Computed values

| formula | case | functional | remark | result |
|---|---|---|---|---|
| Ir(acac)(CO)(ads) → Ir(acac)(ads) + CO(ads) on Ir(100) | acac: acetylacetonate | RPBE//rev-vdW-DF2 | this method puts whole depositions too far uphill | reaction energy (each species adsorbed separately) -0.15 eV |
| splitting of SiCl<sub>2</sub>CH<sub>2</sub>CHCH<sub>2</sub>* into CH<sub>2</sub>CHCH<sub>2</sub>* + SiCl<sub>2</sub>* on the mixed cobalt/silicon-terminated CoSi<sub>2</sub>(110) surface | - | rev-vdW-DF2 | not checked against measurements | reaction energy (each species adsorbed separately) 0.62 eV |
| OH-terminated amorphous SiO<sub>2</sub> (4.1 OH nm⁻²) | reaction O-H* + O-Mg(EtCp)* → (O)2Mg* + EtCpH (later ligand exchange; following O-H* + Mg(EtCp)2 → O-Mg(EtCp)* + EtCpH; the grafted Mg is bonded to one O and one OH of the surface), lateral cell size 1.45 nm² | RPBE//r2SCAN+rVV10 | not checked against measurements; one patch of a glass that a learned potential made | reaction energy (to the separated products) 0.98 eV; reaction energy (to the separated products, at the best site found) 0.79 eV; reaction energy (to the adsorbed products, before desorption) 0.32 eV; desorption energy of the gaseous product 0.66 eV |
| clean monoclinic ZrO<sub>2</sub>(-111) surface | ligand transfer O* + TiF4 → O-TiF3* + F*, which hands F to a top Zr atom (originally bonded to 6 O), A = 1.33 nm² per surface cell | RPBE//r2SCAN+rVV10 | not checked against measurements; the ligand ends on another atom | reaction energy (from the separated reactants to the product, at the best site found) -1.19 eV |
| otherwise H-terminated Ge(110) | reaction PH2* + H* → PH* + H2(g) (elimination from an adsorbed fragment; the group's H leaves with the other site's H) at two bonded surface atoms (Ge-PH2 and Ge-H), lateral cell area of 1.36 nm² | rev-vdW-DF2//r2SCAN+rVV10 | not checked against measurements; the path's product lies well above the lowest | reaction energy (to the separated products) 1.85 eV; reaction energy (to the adsorbed products, before desorption) 1.79 eV; desorption energy of the gaseous product 0.06 eV |
| reaction Al(CH3CH(CH2)CH3)2(Cp)* → Al(CH3CH(CH2)CH3)2* + (Cp)* on Al/Cu-terminated η2-CuAl(001) (axes b < c < a) | - | optB88-vdW//rev-vdW-DF2 | this method puts whole depositions too far uphill; an adsorbate's ring lies on the surface, and has nearly left its metal | reaction energy (each species adsorbed separately) -0.26 eV |
| reaction Ru(EtCp)(dmpd)* → Ru(dmpd)* + (EtCp)* on Ru(10-11) | dmpd: 2,4-dimethylpentadienyl | RPBE//rev-vdW-DF2 | this method puts whole depositions too far uphill | reaction energy (each species adsorbed separately) -2.46 eV |
| bare InAs(110) surface | etch step (*As)2(*AsH)InBr → the surface without it + InBr(g) (InBr leaving; once the site has reacted with 1 HBr), A = 1.57 nm² per surface cell | r2SCAN+rVV10 | not checked against measurements | reaction energy (to the separated products) 2.71 eV |
| Mo(NH<sub>2</sub>)Br<sub>3</sub>_ads + H_ads → Mo(NH<sub>2</sub>)Br<sub>2</sub>_ads + HBr_ads on Mo<sub>2</sub>N(001) (β phase, Mo/N-terminated) | - | optB88-vdW//rev-vdW-DF2 | this method puts whole depositions too far uphill | reaction energy (each species adsorbed separately) 2.14 eV |
| H loss from SiH<sub>3</sub>CH<sub>3</sub>* to give SiH<sub>2</sub>CH<sub>3</sub>* and H* on the Si-terminated (10-12) facet of TaSi<sub>2</sub> already carrying 7.9 Br adatoms per nm² | lateral cell area: 1.53 nm² | r2SCAN+rVV10//rev-vdW-DF2 | not checked against measurements; the surface itself rearranges; an adsorbed state may be short-lived; the layer rearranges into a higher form than its reference, and a lower one may exist; the layer has a lower arrangement that the search missed; may include a further rebuilding of the surface | reaction energy (each species adsorbed separately) 0.18 eV |
| H-covered diamond(111) | reaction Cl(g) + H* → HCl(g) (abstraction by a radical) at a surface C atom, 0.88 nm² cell | HSE06-D3(BJ)//r2SCAN+rVV10 with a ωB97M-V cluster correction | not checked against measurements | reaction energy (from the separated reactants to the separated products) 0.01 eV |
| β-Si<sub>3</sub>N<sub>4</sub>(0001) with respective NH<sub>2</sub> and NH surface densities of 6.0 and 6.0 nm⁻² | reaction N-Zr(NH2)(NMe2)2* + NH3 → N-Zr(NH2)2(NMe2)* + HNMe2 (co-reactant's ligand exchange; following N-H* + Zr(NMe2)4 → N-Zr(NMe2)3* + HNMe2 and then N-Zr(NMe2)3* + NH3 → N-Zr(NH2)(NMe2)2* + HNMe2; the grafted Zr is bonded to one NH and one NH2 of the surface), lateral cell size 1.50 nm² | r2SCAN+rVV10 | not checked against measurements | reaction energy (from the separated reactants to the separated products) 0.42 eV; reaction energy (from the separated reactants to the separated products, at the best site found) 0.22 eV; reaction energy (from the separated reactants to the adsorbed products, before desorption) -0.48 eV; desorption energy of the gaseous product 0.90 eV |